[r2SCAN+U] Mn2Fe(PO4)3 (space group C2/c): vibrational Helmholtz free energy at 50 K = 90 meV atom⁻¹, vibrational Helmholtz free energy at 100 K = 88 meV atom⁻¹, vibrational Helmholtz free energy at 200 K = 81 meV atom⁻¹, vibrational Helmholtz free energy at 298 K = 67 meV atom⁻¹, vibrational Helmholtz free energy at 600 K = -8 meV atom⁻¹, vibrational Helmholtz free energy at 1000 K = -158 meV atom⁻¹